| crystal | symmetry | functional | calculated least direct gap [eV] | calculated band gap with spin-orbit coupling [eV] |
|---|---|---|---|---|
| TlPtH₂Cl₈ | C2/m, #12 | HSE06 | 0.98 | 0.81 |
| Ni(SeO₃)₂ | P2₁/c, #14 | HSE06 | 2.54 | 2.33 |